crystal & space group & case & theory & cleaving energy [J m⁻²] \\
\hline
GeBiInTe4 & R3m & sheet, 1 ML & rev-vdW-DF2 & 0.35 \\
Mo2S3Te & Cm & sheet, 2 layers thick & r2SCAN+D3(BJ) & 0.52 \\
Sn3S4Se2 & C2/m & sheet, 1 layer & PBE+D3(BJ) & 0.32 \\
GeBi2Se2Te2 & R3m & sheet, 1 ML & rev-vdW-DF2 & 0.41 \\